First-principles data

EtCOOH adsorbed on Si(100)-(2×1), with one OH and one H on each dimer, and every OH on the same side of the row (coverage 0.85 per nm², reacted: 1 of its O on 1 Si, 1 of its C on 1 Si, inserted into a surface bond, and in the surface 1 Si-Si bond opened) was studied in HSE06-D3//r2SCAN+rVV10 (remark: not checked against measurements; other products may be lower), where its adsorption energy of the reacted state relative to the gas-phase molecule (negative if exothermic) equals -0.86 eV.